DFT results

Formula  Space group  System  Functional  Remark  Result
NiNbO4  C2/m  (001) surface, 6.1 Å film  DFT (PBEsol)  -  surface energy 0.86 J/m²
Sr3Ni4Cu4  I-42m  Cd on the Cu site (Cd_Cu), 1 in every 12 substituted  DFT (PBEsol)  -  density of states within about 0.4 eV of the Fermi level 0.495 states/eV per atom
Ti3In2  R-3m  (10-11) face, d_slab = 3.9 Å  hybrid DFT (HSE06)  doubtful  work function 4.02 eV
Ge5Te6  C2/m  (110) face, d_slab = 17.5 Å  DFT (LDA)  doubtful: the cells may differ in a second way, such as a distortion that only some of them made, so their differences needn't come from the stated change  density of states within about 0.2 eV of the Fermi level 0.380 states/eV per atom
Zr3Ir2RhGa3  P-62m  (10-10) face, d_slab = 18.6 Å  r²SCAN+SOC  -  work function 4.14 eV
Ir4Sb3AsTe4  P1  -  DFT (PBEsol)  doubtful: two programs disagree under PBEsol  energy of formation -0.43 eV per atom
Au5Cu6Zn  Immm  (001) face, d_slab = 17.7 Å  r²SCAN+D4  -  work function 4.76 eV
La3AuGa3Ge2  P-62m  (10-10) face, d_slab = 18.9 Å  hybrid DFT (HSE06)  -  density of states within about 0.2 eV of the Fermi level 0.349 states/eV per atom
Cd2Zn2Hg2S3Se3  Cm  -  DFT (PBEsol)  doubtful: the gap is so narrow that the bands may be inverted  mean electron mass 0.04 electron masses
V3MnIr4  Cmmm  Ag on the Ir site (Ag_Ir) (site 2 of 2), 1 in every 16 substituted  PBEsol+DMFT  -  largest lasting moment of a d shell in the paramagnet 2.349 μB; largest instantaneous moment of a d shell 2.948 μB
Sr2Pt8Sb5P7  P1  -  PET-OMat-S (machine-learned potential)  -  transverse speed of sound in a polycrystal 2.271 km/s; elastic Debye temperature 276.0 K
Ge (germanium)  P43212  (100) face, 5.9 Å thick hydrogen-passivated film  PET-OMat-S (machine-learned potential)  -  surface energy relative to the bulk and H2 molecules 0.308 J/m²